DFT results

| formula | symmetry | case | functional | remark | result |
|---|---|---|---|---|---|
| Na3MoO3F3 | R3 | -4.5% biaxial strain in the (0001) plane | PET-OMat-S (machine-learned potential) | - | strain-induced change in total energy 16.71 meV/atom; mean in-plane normal stress in the tension-positive convention -4.899 GPa |
| ZnGa$_{2}$SiAs$_{4}$ | I-42m | ε$_{biax}$ = +2% in the (100) plane, all other strains zero | DFT (PBEsol) | - | strain-induced change in total energy 8.583 meV/atom; mean in-plane normal stress in the tension-positive convention 2.994 GPa |
| CdI2-type hafnium disulfide | - | biaxial ε$_{∥}$ = +0.5%, (0001) plane | PET-OMat-S+D3(BJ) (machine-learned potential) | - | strain-induced change in total energy 0.546 meV/atom; mean in-plane normal stress in the tension-positive convention 0.804 GPa |
| LiVF$_{6}$ | C2/m | uniaxially strained by -1.2% along [001] | r2SCAN meta-GGA | - | strain-induced change in total energy 0.172 meV/atom; applied uniaxial stress (σ > 0 for tension) -0.366 GPa |
| CdMgSSe | R3m | ε$_{biax}$ = +1.5% in the (0001) plane, all other strains zero | MS-PBEl | - | strain-induced change in total energy 3.713 meV/atom; mean in-plane normal stress in the tension-positive convention 1.654 GPa |
| CaMgVI$_{6}$ | P312 | biaxial ε$_{∥}$ = +2%, (0001) plane | MACE-MPA-0+D3(BJ) (machine-learned potential) | - | strain-induced change in total energy 4.375 meV/atom; mean in-plane normal stress in the tension-positive convention 0.941 GPa |
| LaRu$_{2}$Si$_{2}$N | I4/mmm | uniaxially strained by +3% along [110] | PET-OMat-S (machine-learned potential) | - | strain-induced change in total energy 7.158 meV/atom; applied uniaxial stress (σ > 0 for tension) 4.748 GPa |
| Rh3Cu6InSn2 | C2/m | +3% shear strain between [010] and [100] | PET-OMat-S (machine-learned potential) | - | strain-induced change in total energy 2.213 meV/atom; tangential stress 1.623 GPa |
| Ba2ScO3F | P4/nmm | -2.4% uniaxial strain along [001], other dimensions held | DFT (PBEsol) | - | strain-induced change in total energy 4.362 meV/atom; applied uniaxial stress (σ > 0 for tension) -3.726 GPa |
| c-boron nitride | - | uniaxially strained by +2.4% along [001] | non-SCC DFTB (tight binding) | - | strain-induced change in total energy 6.925 meV/atom; applied uniaxial stress (σ > 0 for tension) 14.44 GPa |
| HgP$_{2}$ | Pna2$_{1}$ | uniaxially strained by -1.5% along [001] | DFT (PBEsol) | - | strain-induced change in total energy 1.024 meV/atom; applied uniaxial stress (σ > 0 for tension) -0.959 GPa |
| MgPb$_{2}$I$_{6}$ | C2/m | uniaxially strained by +1.5% along [010] | optB88-vdW | - | strain-induced change in total energy 0.665 meV/atom; applied uniaxial stress (σ > 0 for tension) 0.353 GPa |
| Sn$_{3}$S$_{2}$Se$_{4}$ | P-3m1 | biaxial ε$_{∥}$ = +4.5%, (0001) plane | PET-OMAD-S+D3(BJ) (machine-learned potential) | doubtful: it relaxed to a cell whose proportions differ from the given one's by over 8% | strain-induced change in total energy 24.27 meV/atom; mean in-plane normal stress in the tension-positive convention 3.532 GPa |
| KNa4CuO2Se | P4/mmm | -3% uniaxial strain along [001] | r2SCAN meta-GGA | - | strain-induced change in total energy 5.760 meV/atom; applied uniaxial stress (σ > 0 for tension) -3.128 GPa |
| wurtzite aluminum nitride | P6$_{3}$mc | biaxial ε$_{∥}$ = -2.4%, (11-20) plane | PET-OMAD-S (machine-learned potential) | - | strain-induced change in total energy 14.59 meV/atom; mean in-plane normal stress in the tension-positive convention -9.065 GPa |
| B$_{2}$PSb | R3m | uniaxially strained by -1% along [11-20] | SevenNet-l3i5+D3(BJ) (machine-learned potential) | - | strain-induced change in total energy 0.787 meV/atom; applied uniaxial stress (σ > 0 for tension) -1.797 GPa |
| Gd2BiO2 | I4/mmm | +1% biaxial strain in the (001) plane | CHGNet 0.3.0 (machine-learned potential) | - | strain-induced change in total energy 1.845 meV/atom; mean in-plane normal stress in the tension-positive convention 1.300 GPa |
| zinc-blende ZnSe | F-43m | uniaxially strained by +3% along [001] | SOGGA | - | strain-induced change in total energy 3.067 meV/atom; applied uniaxial stress (σ > 0 for tension) 1.546 GPa |
| SrTiSi$_{2}$O$_{7}$ | Cmcm | uniaxial strain ∥ [001]: +1.5%, transverse dimensions constant | DFT (PBEsol) | - | strain-induced change in total energy 2.337 meV/atom; applied uniaxial stress (σ > 0 for tension) 3.985 GPa |
| Y$_{2}$ScInN$_{4}$ | P4/mmm | biaxial ε$_{∥}$ = -1.5%, (001) plane | DFT (PBEsol) | - | strain-induced change in total energy 7.610 meV/atom; mean in-plane normal stress in the tension-positive convention -6.189 GPa |
| W$_{3}$SiGe$_{5}$ | C2 | applied [001]–[010] shear of +1.8% | r2SCAN+D3(BJ) | - | strain-induced change in total energy 1.683 meV/atom; tangential stress 2.061 GPa |
| palladium (Pd) | Fm-3m | ε$_{biax}$ = +1.6% in the (110) plane, all other strains zero | GFN1-xTB (tight binding) | - | strain-induced change in total energy 8.217 meV/atom; mean in-plane normal stress in the tension-positive convention 4.548 GPa |
| HfAuIn | F-43m | biaxial ε$_{∥}$ = -1%, (001) plane | r2SCAN meta-GGA | - | strain-induced change in total energy 2.621 meV/atom; mean in-plane normal stress in the tension-positive convention -1.893 GPa |
| Pb$_{2}$SnSSe$_{2}$ | P-3m1 | biaxial ε$_{∥}$ = +2%, (10-10) plane | r2SCAN meta-GGA | - | strain-induced change in total energy 5.993 meV/atom; mean in-plane normal stress in the tension-positive convention 1.697 GPa |
| CdIn2SnO6 | R3 | +3% uniaxial strain along [1-100] | DFT (PBEsol) | - | strain-induced change in total energy 5.774 meV/atom; applied uniaxial stress (σ > 0 for tension) 4.798 GPa |
| SnZrCl$_{6}$ | R-3 | uniaxially strained by -0.8% along [0001] | DFT-LDA | - | strain-induced change in total energy 0.154 meV/atom; applied uniaxial stress (σ > 0 for tension) -0.246 GPa |
| Zr$_{4}$CN$_{3}$ | R-3m | applied [0001]–[1-100] shear of +3% | PET-MAD-S 1.6 (machine-learned potential) | - | strain-induced change in total energy 5.802 meV/atom; tangential stress 4.965 GPa |
| wurtzite indium nitride | P6$_{3}$mc | ε$_{biax}$ = -4.5% in the (10-10) plane, all other strains zero | r2SCAN meta-GGA | - | strain-induced change in total energy 69.71 meV/atom; mean in-plane normal stress in the tension-positive convention -16.97 GPa |
| CdN$_{6}$ | C2 | uniaxial strain ∥ [100]: +2.4%, transverse dimensions constant | SevenNet-l3i5+D3(BJ) (machine-learned potential) | - | strain-induced change in total energy 1.105 meV/atom; applied uniaxial stress (σ > 0 for tension) 1.030 GPa |
| GaGeO$_{3}$ | P-31m | uniaxially strained by -1.2% along [11-20] | DFT (PBEsol) | - | strain-induced change in total energy 1.184 meV/atom; applied uniaxial stress (σ > 0 for tension) -2.508 GPa |
| yttrium orthoaluminate (YAlO$_{3}$) | P3m1 | ε$_{biax}$ = -3% in the (0001) plane, all other strains zero | r2SCAN meta-GGA | - | strain-induced change in total energy 29.89 meV/atom; mean in-plane normal stress in the tension-positive convention -13.56 GPa |
| In7PAs6 | R3m | -2% uniaxial strain along [11-20] | DFT (PBEsol) | - | strain-induced change in total energy 2.636 meV/atom; applied uniaxial stress (σ > 0 for tension) -1.521 GPa |